PdNi4Cu4 (I4/mmm, no. 139), (001) slab, 3.5 Å film
functional: r2SCAN meta-GGA
total magnetic moment per atom: 0.33 Bohr magnetons per atom

EuH2 (Pnma), (010) surface, 7.3 Å film
functional: HSE06 hybrid DFT
total magnetic moment per atom: 2.33 Bohr magnetons per atom

IrGa4Al (I4/mcm, no. 140), gallium-site silicon, 1 in 16
functional: r2SCAN+D3(BJ)-ATM
remark: doubtful: it includes the strain energy of another functional's geometry
substitution energy: 0.04 eV

ScCoP (Pnma), (010) surface, 9.3 Å film
functional: GGA-PBEsol
electronic DOS in a window of about ±0.2 eV centered on the Fermi energy: 0.758 states/eV per atom

TaCoAl2 (P4/mmm, no. 123), (110) slab, 10.0 Å film
functional: HSE06 hybrid DFT
remark: doubtful
total magnetic moment per atom: 0.30 Bohr magnetons per atom

CaZrP (P4/nmm, no. 129), (100) slab, 10.2 Å film
functional: GGA-PBEsol
electronic DOS in a window of about ±0.2 eV centered on the Fermi energy: 0.650 states/eV per atom

MgTaGe (P4/nmm, no. 129)
functional: HSE12s
calculated band-gap energy: 0.00 eV

PtAuBi6 (C2/m, no. 12), neutral gold vacancy, 32-atom cell
functional: r2SCAN meta-GGA
average outward displacement of the defect's nearest neighbors: -0.162 Å
maximum host-atom displacement Δr_max: 0.203 Å

LaAsS (Pnma), P substituting for S, 1 in 8
functional: DFT-LDA
remark: doubtful: the moment doesn't fit the electron count, so bands are partly filled on this k-mesh
net μ_spin per cell: 0.860 μ_B
largest local spin magnetic moment μ_spin: 0.464 μ_B

MnAl12 (Im-3, no. 204), manganese-site zinc, 1 in 4
functional: r2SCAN+rVV10
substitution energy: 2.30 eV

MnPt2Al4 (R-3m, no. 166)
functional: BEEF-vdW
total magnetic moment per atom: 0.28 Bohr magnetons per atom

Pt2CuIn (I4/mmm, no. 139), (100) slab, 6.0 Å film
functional: HSE12s
electronic DOS in a window of about ±0.2 eV centered on the Fermi energy: 0.221 states/eV per atom

Pt3Au2Cu4 (C2/m, no. 12), (100) slab, 12.0 Å film
functional: GGA-PBEsol
specific surface energy: 1.91 J/m^2

Sc6Zn5Sn, slab cut parallel to the (010) plane, about 7 Å thick ({110} on the underlying cubic axes), with Mg for the outermost Sc
functional: HSE06 hybrid DFT
work function φ: 3.99 eV

tetragonal Heusler FeRh2Sn
functional: HSE06 hybrid DFT
calculated band-gap energy: 0.00 eV

Cr4AgZnTe8 (F-43m, no. 216)
functional: r2SCAN meta-GGA
cell volume per atom: 26.8 A^3/atom